- Ti2CuGa (space group P4/mmm): DFT-r2SCAN field gradient Vzz (Ti) 1.15 ×10²¹ V/m², field gradient's asymmetry (Ti) 0.00, quadrupole coupling size (Ti) 6.85 MHz, highest NQR line (Ti) 1.47 MHz, field gradient Vzz (Cu) -3.38 ×10²¹ V/m², field gradient's asymmetry (Cu) 0.00